crystal & space group & theory & result \\
\hline
MoTeSe$_{2}$ & P$\bar{6}$m2 & r2SCAN+rVV10 & formation energy -0.4 eV/atom \\
Cs2S2O3·H2O & C2/m & r2SCAN+rVV10 & static dielectric constant 6 \\